With HSE, we obtain for a nearest-neighbor Hf_La–V_O pair in A-La2O3 (charge 0, spin 1/2, on the O site with 4 La at a mean 2.39 Å, about Cs symmetry, nucleus: La with 7 O at 2.36 to 2.69 Å, 3.9 Å from the atom with the most spin, mean of 2 alike) (remark: hardly checked against measurements for such a metal; this charge is never the stable one; the orbital term is left out, and may be large; the isotropic part lacks core polarization) a lanthanum-139 principal hyperfine constant closest to zero of 6.95 MHz, an intermediate-magnitude principal value of the HFC tensor A(¹³⁹La) of 7.65 MHz and a principal ¹³⁹La hyperfine coupling of largest magnitude of 8.49 MHz.